Computed values

Formula  System  Method  Remark  ΔE of the deepest bound state found vs. the separated reactants [eV]
α-AlF3(01-12), five-coordinated site  ligand transfer F* + SiCl(CH3)3 → Cl* + SiF(CH3)3, which hands Cl to a top Al atom (originally bonded to 5 F), in-plane supercell area: 1.92 nm2  HSE06-D3(BJ)//r2SCAN+rVV10  not checked against measurements  -1.78
F-terminated m-HfO2(-111) (18.3 F nm⁻²)  ligand transfer F* + AlCl(CH3)2 → Cl* + AlF(CH3)2, which hands Cl to a top Hf atom (originally bonded to 5 F and 3 O; already with 1 Cl in place of as many F), in-plane supercell area: 1.31 nm2  RPBE//r2SCAN+rVV10  not checked against measurements; the starting surface has a lower form; the surface is metastable, as it has a lower form  -0.29